Calculated properties

HISS run on α-Al2O3 (space group R-3c), gold substituting for aluminum, M_tot = 2 μ_B at q = 0, M_tot = 1 μ_B at q = -1 (remark: this method missed its lab check) finished: transition level ε(-/0) measured from the VBM = 4.21 eV, transition level ε(-/0) measured down from the CBM = 5.24 eV
HSE06 run on diamond cubic Si (space group Fd-3m), B on Si's site next to N on Si's site, net spin 0 μB at charge 0 and 1 μB at charge -1 finished: transition level ε(-/0) measured from the VBM = 0.98 eV, transition level ε(-/0) measured down from the CBM = 0.16 eV
HISS run on 4H-SiC, pair made of chlorine substituting for carbon and hydrogen at an interstitial site, quasi-cubic (k) C site, total magnetic moment 1 μB for q = +1 and 0 μB for q = 0, metastable configuration for q = 0 (remark: depends on the cell's size; this method missed its lab check) finished: transition level ε(0/+) measured from the VBM = 3.12 eV, transition level ε(0/+) measured down from the CBM = 0.56 eV